DFT results

Gd6WO12 (R-3) | HSE06, of the electrons alone, at long wavelengths | refraction index: 2.030 | linear birefringence: 0.050
Ga₂Te₃ (#9) | HSEsol | formation enthalpy: -0.40 eV per atom; vs lab value: Ga2Te3 (α, F-43m): formation enthalpy = -239 kJ/mol
perovskite UKO₃ | r²SCAN+U | crystallographic density Dx: 6.75 g cm⁻³ | energy above the convex hull of competing phases: -64 meV per atom
Sb₂TeBr (#166), (0001) slab | r²SCAN+rVV10 | surface energy σ: 0.14 J/m^2
Cr₂MnS₄ (#12), (001) slab | r²SCAN | surface energy σ: 0.50 J/m^2
SnZnSrSe₄ (#40) | r²SCAN+rVV10 | formation enthalpy: -1.09 eV per atom
ordered InAs₀.₂₅P₀.₇₅ (#38) | r²SCAN | formation enthalpy: -0.38 eV per atom
In₂Sr₂SeS₄ (#164) | r²SCAN+rVV10 | κL along a at 300 K (BTE, r2SCAN): 6.31 W m-1 K-1 | lattice thermal cond. κ_latt ∥ b (T = 300 K, r2SCAN, Boltzmann eq.): 6.31 W m-1 K-1 | lattice thermal conductivity along [001] at 300 K obtained by solving the BTE with r2SCAN force constants: 1.68 W m-1 K-1 | Λ50 at 300 K (phonon BTE, r2SCAN): 26.0 nm | isotope-pure κph at T = 300 K, averaged over directions (BTE, r2SCAN): 4.80 W m-1 K-1 | four-phonon contribution to the total scattering rate of heat-carrying phonons at 300 K (BTE, r2SCAN): 9.9 %
CuAu-ordered Ga₀.₅Al₀.₅As | r²SCANh (remark: without LO-TO splitting) | highest-frequency Γ mode without LO–TO splitting: 379 1/cm
Mg2Nb2O7 (C2/m) | r²SCAN | modulus of rigidity (G): 28 GPa | modulus of elasticity in tension: 77 GPa
Si3As4 (P-43m) | r²SCANh (remark: without LO-TO splitting) | highest-frequency Γ mode without LO–TO splitting: 439 1/cm
FeMgBr₄ (#166) | r²SCAN+U | average volume per atom: 27.6 Å^3/atom
GaSc₂P (#63), (111) slab | r²SCAN+rVV10 | surface energy σ: 1.19 J/m^2
SnKSb (#186) | strained cells' levels (r²SCAN, without spin-orbit coupling) | hole deformation potential: 2.0 eV
Ge₂Sb₂Se₅ (#164) | rev-vdW-DF2 | average volume per atom: 25.1 Å^3/atom
SnZrSe₄ (#10) | rev-vdW-DF2 | formation enthalpy: -0.80 eV per atom